First-principles data

Pt3NiSe8 [R-3m, no. 166], chlorine substitutional on selenium (next to 3 Pt), 1 out of 32 | optB86b-vdW | density of states within about 0.4 eV of the Fermi level: 0.296 states/eV per atom
ZrTa2AlC2 [P63/mmc, no. 194], neutral vacant zirconium site, 48-atom supercell | HSE03 (remark: doubtful: the average over energy may be far from the value at the Fermi level itself, and can even change the other way) | density of states within about 0.4 eV of the Fermi level: 0.241 states/eV per atom
Ta7Mo [P-1], V substituting for Ta (next to 4 Mo and 4 Ta), 1 in 28 | DFT (r2SCAN) | density of states within about 0.4 eV of the Fermi level: 1.171 states/eV per atom
HfZr3Se6Te2 [P3m1, no. 156] | DFT (r2SCAN) | density of states within about 0.4 eV of the Fermi level: 0.188 states/eV per atom
Ca2Pd7GaP3 [I-4m2, no. 119], neutral antisite calcium on the palladium sublattice (site 3 of 4), 26-atom supercell | WC | density of states within about 0.4 eV of the Fermi level: 0.402 states/eV per atom
Ge2Si7C [R3m, no. 160], neutral vacant silicon site (site 5 of 7), 30-atom supercell | GFN1-xTB (tight binding) | density of states within about 0.4 eV of the Fermi level: 0.334 states/eV per atom
Zr2PdNiCu2Ga2 [P-4m2], Al substituting for Ga, 1 in 8 | DFT-PBEsol | density of states within about 0.4 eV of the Fermi level: 0.421 states/eV per atom
Ba2Ga3Sn5 [C222, no. 21] | DFT (r2SCAN) | density of states within about 0.4 eV of the Fermi level: 0.387 states/eV per atom
TaNb2 [Cmmm], neutral Ta-on-Nb antisite (next to 8 Nb), 24-atom cell | r2SCAN+SOC | density of states within about 0.4 eV of the Fermi level: 1.343 states/eV per atom
PdNb2S6 [C2/m], neutral Nb vacancy, 27-atom cell | rVV10 | density of states within about 0.4 eV of the Fermi level: 0.265 states/eV per atom
Ga7AlN5P3 [P3m1, no. 156], arsenic substitutional on nitrogen (site 5 of 5), 1 out of 15 | DFT-PBEsol | density of states within about 0.4 eV of the Fermi level: 0.050 states/eV per atom
orthorhombic La2CoO4 [Cmce] | DFT (r2SCAN) | density of states within about 0.4 eV of the Fermi level: 0.133 states/eV per atom | spin polarisation near the Fermi level: -56.92 % | largest spin moment on one atom: 2.474 μB [measured: ordered moment 2.9 μB (for Co)]
cubic perovskite BaMoO3 [Pm-3m, no. 221] | DFT (r2SCAN) | density of states within about 0.4 eV of the Fermi level: 0.385 states/eV per atom
AgF3 [Im-3, no. 204], neutral vacant fluorine site, 32-atom supercell | DFT-PBEsol | density of states within about 0.4 eV of the Fermi level: 0.317 states/eV per atom
Pt2Pd8Sn [P-1] | DFT-PBEsol | density of states within about 0.4 eV of the Fermi level: 1.169 states/eV per atom
Ni6HfGe4 [P-6m2, no. 187] | r2SCAN+rVV10 | density of states within about 0.4 eV of the Fermi level: 0.476 states/eV per atom
V2ReMoS8 [Pmm2, no. 25], neutral molybdenum interstitial, 24-atom supercell | r2SCAN+rVV10 | density of states within about 0.4 eV of the Fermi level: 0.256 states/eV per atom | spin polarisation near the Fermi level: 26.06 % | net spin moment of the cell: 4.016 μB | largest spin moment on one atom: 2.118 μB
Cu3Au-type NbIr3, cobalt substitutional on iridium, doped with 16.7% cobalt | PBEsol+SOC | density of states within about 0.4 eV of the Fermi level: 0.574 states/eV per atom
La5Pb3C [P63/mcm, no. 193], nitrogen substitutional on carbon, 1 out of 4 | DFT (r2SCAN) | density of states within about 0.4 eV of the Fermi level: 0.725 states/eV per atom
ZrWO4 [I41/amd, no. 141], niobium substitutional on zirconium, 1 out of 4 | DFT (r2SCAN) | density of states within about 0.4 eV of the Fermi level: 0.802 states/eV per atom
Ti3Ru [P4/mmm, no. 123] | DFT (LDA) | density of states within about 0.4 eV of the Fermi level: 1.204 states/eV per atom
Ba2IrPt3Ge4 [P-4m2, no. 115], strontium substitutional on barium, 1 out of 8 | DFT-PBEsol | density of states within about 0.4 eV of the Fermi level: 0.542 states/eV per atom
Rb2AgBr3Cl [Amm2, no. 38], neutral vacant rubidium site, 28-atom supercell | DFT (r2SCAN) | density of states within about 0.4 eV of the Fermi level: 0.356 states/eV per atom
Li2RhGa [F-43m, no. 216] | DFT (LDA) | density of states within about 0.4 eV of the Fermi level: 0.302 states/eV per atom
Rh4CuAl3 [Pmmm, no. 47], neutral antisite copper on the aluminum sublattice (14-fold site), 32-atom supercell | DFT (r2SCAN) | density of states within about 0.4 eV of the Fermi level: 0.451 states/eV per atom
NiAs-type CoSb, tin substitutional on antimony, 1 out of 16 | r2SCAN+SOC | density of states within about 0.4 eV of the Fermi level: 0.675 states/eV per atom
La6As2SbBi3 [P-1] | DFT-PBEsol | density of states within about 0.4 eV of the Fermi level: 0.236 states/eV per atom
TiMo3S7Se [Pm], Cl substituting for S (site 6 of 7), 1 in 28 | r2SCAN+D3(BJ)-ATM | density of states within about 0.4 eV of the Fermi level: 0.275 states/eV per atom
Ti3Se4 [P63/m, no. 176], zirconium substitutional on titanium, 1 out of 12 | hybrid DFT (HSE06) (remark: doubtful: the average over energy may be far from the value at the Fermi level itself, and can even change the other way) | density of states within about 0.4 eV of the Fermi level: 0.359 states/eV per atom
Zr3MoRh2 [P-3m1, no. 164] | DFT (r2SCAN) | density of states within about 0.4 eV of the Fermi level: 0.531 states/eV per atom
L12 Fe3Pt, manganese substitutional on iron, 1 out of 24 | hybrid DFT (HSE06) (remark: doubtful: the cells may differ in a second way, such as a distortion that only some of them made, so their differences needn't come from the stated change) | density of states within about 0.4 eV of the Fermi level: 0.356 states/eV per atom | spin polarisation near the Fermi level: -48.22 % | largest spin moment on one atom: 4.134 μB
Mg4La2PdAu [Amm2, no. 38], neutral vacant magnesium site (next to 2 Au, 5 La, 4 Mg and 1 Pd), 32-atom supercell | DFT (r2SCAN) | density of states within about 0.4 eV of the Fermi level: 0.601 states/eV per atom